Computed values

1. monoclinic AuRuF7 [#4]: r2SCAN+rVV10 magnetic moment 0.00 μB per atom
2. VMnIn2 [P4/mbm]: DFT (r2SCAN) magnetic moment 0.00 μB per atom
3. orthorhombic LaInSe3 [#62]: r2SCAN+rVV10 magnetic moment 0.00 μB per atom
4. tetragonal CrAg [#123]: DFT (r2SCAN) magnetic moment 0.00 μB per atom
5. trigonal Ti9N [#164]: DFT (r2SCAN) magnetic moment 0.00 μB per atom
6. triclinic Y3NiO6 [#2]: r2SCAN+U (remark: the magnetic order is undecided) magnetic moment 0.10 μB per atom
7. triclinic Mo2SiO5 [#2]: DFT (r2SCAN) magnetic moment 0.00 μB per atom
8. hexagonal MoCr3H4 [#194]: DFT (PBEsol) magnetic moment 0.00 μB per atom
9. monoclinic Bi12NiO20 [#5]: r2SCAN+U magnetic moment 0.00 μB per atom
10. δ-molybdenum mononitride [#186]: DFT (r2SCAN) magnetic moment 0.00 μB per atom
11. monoclinic MgNi3P2 [#12]: DFT (r2SCAN) magnetic moment 0.00 μB per atom
12. CsFeMoO5 [Pnna]: DFT (r2SCAN) magnetic moment 0.00 μB per atom
13. Lu2RuO5 [P21/c]: hybrid DFT (HSE06) magnetic moment 0.00 μB per atom
14. Co3Ni3Cu [P6/mmm]: DFT (r2SCAN) magnetic moment 1.08 μB per atom
15. orthorhombic ZnPdGa2Te5 [#30]: r2SCAN+rVV10 magnetic moment 0.00 μB per atom
16. YNi2C2 [Cm]: DFT (r2SCAN) (remark: the magnetic order is undecided) magnetic moment 0.05 μB per atom
17. NaNbO3 [I4/m]: DFT (r2SCAN) magnetic moment 0.00 μB per atom
18. monoclinic ZnAl2SiO6 [#13]: DFT (r2SCAN) magnetic moment 0.00 μB per atom
19. monoclinic Zr3Mo2Co2Si2 [#11]: DFT (r2SCAN) (remark: the magnetic order is undecided) magnetic moment 0.25 μB per atom
20. monoclinic Zr4TaB2 [#12]: DFT (r2SCAN) magnetic moment 0.00 μB per atom
21. monoclinic LaYMo2N6 [#15]: DFT (r2SCAN) magnetic moment 0.00 μB per atom
22. monoclinic Sc2MgGeP4 [#4]: r2SCAN+rVV10 magnetic moment 0.00 μB per atom
23. monoclinic GaSi2Sb [#6]: r2SCAN+rVV10 magnetic moment 0.00 μB per atom
24. tetragonal ErYO2(SeO4) [#110]: r2SCAN+rVV10 (remark: 4f moments left out) magnetic moment 0.00 μB per atom
25. YAuF6 [P4212]: DFT (r2SCAN) magnetic moment 0.00 μB per atom
26. tetragonal MoNi2Cu [#139]: DFT (r2SCAN) magnetic moment 0.29 μB per atom
27. rhombohedral Cs2RbAg3Bi2 [#166]: DFT (r2SCAN) magnetic moment 0.00 μB per atom
28. tetragonal thorium ditelluride [#85]: r2SCAN+rVV10 magnetic moment 0.00 μB per atom
29. cubic NaLa2Sb3O11 [#201]: DFT (r2SCAN) magnetic moment 0.00 μB per atom
30. triclinic AgBi2Te4 [#1]: r2SCAN+rVV10 magnetic moment 0.00 μB per atom
31. tetragonal AlRuO4 [#109]: hybrid DFT (HSE06) magnetic moment 0.00 μB per atom
32. tetragonal bismuth orthophosphate [#88]: DFT (r2SCAN) magnetic moment 0.00 μB per atom